At the PET-OMAD-S (machine-learned potential) level, RuOsAl4 (Cmmm) shows a shear modulus (Hill average) of 111.3 GPa, a Young's modulus (Hill average) of 275.6 GPa, a highest zone-centre vibration of the computed cell of 436.9 cm⁻¹, an energy of mixing from OsAl2 and RuAl2 in the I4/mmm structure of -0.274 meV/atom, a Poisson's ratio (Hill average) of 0.238 and a longitudinal speed of sound in a polycrystal of 6.341 km/s. At the rev-vdW-DF2 level, hexagonal boron nitride (#187) ((0001) plane strained biaxially by +3%) shows a shear modulus (Hill average) of 99.04 GPa, a Young's modulus (Hill average) of 225.9 GPa, an elastic constant C11 of 721.5 GPa, an elastic constant C12 of 101.2 GPa and an elastic constant C13 of -13.65 GPa. In the lab, unstrained BN (cubic, F-43m) shows a shear modulus of 405 GPa (polycrystal, 298 K). In the lab, unstrained BN (hexagonal, P63/mmc) shows a Young's modulus of 33.78 GPa (ceramic, 298 K, hot-pressed, perpendicular to pressing).